Calculations on polar orthorhombic (Pca21) HfO2 with Gd on 6.25% of the cation sites and compensating vacancies on 1.56% of the O sites ((001) film at +3% biaxial strain, one quasi-random Hf30Gd2O63 cell, single domain, axis 1 the long one and 3 along the polarization as counted from fluorite) with DFT (PBEsol) (remark: not checked against measurements) yield a d33,f along the film normal of -9.86 pm/V.
With DFT-LDA, we obtain for polar orthorhombic (Pca21) HfO2 with Sc on 6.25% of the cation sites and compensating vacancies on 1.56% of the O sites ((111) film at +2% biaxial strain, one quasi-random Hf30Sc2O63 cell, single domain, axis 1 the long one and 3 along the polarization as counted from fluorite) (remark: not checked against measurements) a d33,f along the film normal of 0.59 pm/V.
Calculations on Sc-substituted wurtzite AlN (41.7% cation-site substitution) ((0001) film at +3% biaxial strain, one quasi-random Al28Sc20N48 cell, single domain) with r2SCAN+rVV10 (remark: not checked against measurements; functionals disagree widely) yield a d33,f along the film normal of 42.07 pm/V.
Calculations on polar orthorhombic (Pca21) HfO2 with Ba on 3.12% of the cation sites and compensating vacancies on 1.56% of the O sites ((001) film at -2% biaxial strain, one quasi-random Hf31BaO63 cell, single domain, axis 1 the long one and 3 along the polarization as counted from fluorite) with r2SCAN meta-GGA (remark: not checked against measurements) yield a d33,f along the film normal of -1.72 pm/V.
With DFT-LDA, we obtain for wurtzite GaN with La on 16.7% of the cation sites ((0001) film at -3% biaxial strain, one quasi-random Ga40La8N48 cell, single domain) (remark: the same calculation in r2SCAN+rVV10 missed its lab check) a d33,f along the film normal of 1.82 pm/V.
With DFT (PBEsol), we obtain for polar orthorhombic ZrO2 (space group 29) with a cation-site Sn fraction of 25% (stress-free, one quasi-random Zr24Sn8O64 cell, single domain, axis 1 the long one and 3 along the polarization as counted from fluorite) (remark: not checked against measurements) an effective thin-film piezoelectric constant d33,f, clamped in plane, along c of -9.45 pm/V.
With r2SCAN meta-GGA, we obtain for polar orthorhombic (Pca21) Hf0.5Zr0.5O2 with Ba on 3.12% of the cation sites and compensating vacancies on 1.56% of the O sites ((111) film at -3% biaxial strain, one quasi-random Zr16Hf15BaO63 cell, single domain, axis 1 the long one and 3 along the polarization as counted from fluorite) (remark: not checked against measurements) a d33,f along the film normal of -5.43 pm/V.
With DFT (PBEsol), we obtain for polar orthorhombic (Pca21) ZrO2 with Al on 6.25% of the cation sites and compensating vacancies on 1.56% of the O sites ((111) film at 0% biaxial strain, one quasi-random Zr30Al2O63 cell, single domain, axis 1 the long one and 3 along the polarization as counted from fluorite) (remark: not checked against measurements; functionals disagree widely) a d33,f along the film normal of -4.17 pm/V.
With DFT-LDA, we obtain for wurtzite GaN with La on 41.7% of the cation sites (stress-free, one quasi-random Ga28La20N48 cell, single domain) (remark: the same calculation in r2SCAN+rVV10 missed its lab check) an effective thin-film piezoelectric constant d33,f, clamped in plane, along c of 7.62 pm/V.
Calculations on B-substituted wurtzite Al0.67Sc0.33N (16.7% cation-site substitution) ((0001) film at +3% biaxial strain, one quasi-random Al24Sc16B8N48 cell, single domain) with DFT-LDA (remark: the same calculation in r2SCAN+rVV10 missed its lab check) yield a d33,f along the film normal of 20.17 pm/V.
Calculations on polar orthorhombic (Pca2_1) ZrO2, Al on 6.25% of cation sites, compensating O vacancies on 1.56% of O sites, uncompensated O vacancies on 1.56% of O sites (stress-free, one quasi-random Zr30Al2O62 cell, single domain, axis 1 the long one and 3 along the polarization as counted from fluorite) with r2SCAN+rVV10 (remark: not checked against measurements) yield an effective thin-film piezoelectric constant d33,f, clamped in plane, along c of -5.89 pm/V.
Calculations on polar orthorhombic (Pca21) Hf0.5Zr0.5O2 with Al on 6.25% of the cation sites and compensating vacancies on 1.56% of the O sites ((001) film at 0% biaxial strain, one quasi-random Hf15Zr15Al2O63 cell, single domain, axis 1 the long one and 3 along the polarization as counted from fluorite) with r2SCAN+rVV10 (remark: not checked against measurements) yield a d33,f along the film normal of -3.72 pm/V.